At the RPBE on rescaled rev-vdW-DF2 geometries level, Mo_Si in IrSi(011) (Si-terminated, top-plane site) (axes b < a < c) (remark: the same calculation in rev-vdW-DF2 missed its lab check on pure metals; reference state: a whole plane shifted sideways, so it may depend on the slab's size) shows a seg. energy (ref. like site at depth 4.5 Å, negative favors this site) of 0.51 eV.
According to ωB97M-V//r2SCAN+rVV10, adsorption system of N₂O on hydroxylated In₂O₃(111) (bixbyite), 3.4 bridging OH nm^-2 (coverage 0.56 per nm², intact) (remark: not checked against measurements) has an adsorption energy (negative if bound) of -0.43 eV.
According to ωB97X-D3(BJ), the gas-phase reaction SiCl(CH3)3 + Si(NH2)(OSiH3)3 → Si(CH3)3(NH2) + SiCl(OSiH3)3 (second reactant: a molecular model of an amino group on oxide; surface modeled: silicon oxynitride) has a relative entropy ΔS of the singlet TS in step 2 of 2 at 298 K and 1 bar (separated reactants as zero) of -232.8 J/(mol K) and a ZPE(TS) − ΣZPE(separated reactants) for step 2 of 2 on the singlet path of 14.2 kJ mol⁻¹.
According to B3LYP-D4/C-PCM, the third transition state for Si–N bond cleavage by aqueous HF in the silicon nitride cluster model Si(NH₂)F₂-NH₂ (3 further explicit waters, etchant at 1 mol/L, associative path; at this point: 2 H transfers) has a Si–N(leaving group) distance of 1.777 Å and a magnitude of the unstable-mode frequency of 734 1/cm.
At the PBE0-D3(BJ)//ωB97X-D3(BJ) level, the gas-phase dissociative ionization e⁻ + AlMe(hfac) → AlMe⁺ + hfac + 2 e⁻ (hfac: hexafluoroacetylacetonato) (remark: not checked against measurements) shows a minimum energy thermochemically required for the reaction at 0 K of 12.95 eV.
According to PBE0-D3(BJ)//ωB97X-D3(BJ), the gas-phase dissociative electron attachment e⁻ + In(NEtMe)2 → In(NEtMe)⁻ + NEtMe (remark: not checked against measurements) has a minimum energy thermochemically required for the reaction at 0 K of 0.41 eV.
At the hybrid DFT (HSE06) level, interstitial H near the interface of amorphous Al2O3 on amorphous In3GaZn2O8 (2.1 Å into the amorphous In3GaZn2O8 from interface 1, bonded to 1 O at charge +1, bonded to 1 In + 1 Zn at charge -1) (remark: one site in one model) shows a net spin polarization N↑ − N↓ in charge state -1 of 0.00 μB, a shortest bond length of the H atom, to Zn, charge state -1 of 1.706 Å and a net atomic charge on the H atom from IAO population analysis, charge state -1 of -0.35 e.
According to DFT (r2SCAN), nitrogen incorporated in place of oxygen in an amorphous In-Ga-O network (In-to-Ga ratio of 1 to 1) (at an O site originally bonded to In at 2.05 Å, In at 2.06 Å, In at 2.09 Å) (remark: a learned potential made the glass; not checked against measurements, and a related check on crystals missed; one site in one model) has an energy change on filling the oxygen vacancy from ½N₂ (charge 0 before and -1 after, Fermi level at the conduction band edge, negative if favourable) of 1.22 eV and an energy change on filling the oxygen vacancy from ½N₂ (charge +2 before and -1 after, Fermi level at the conduction band edge, negative if favourable) of 0.57 eV.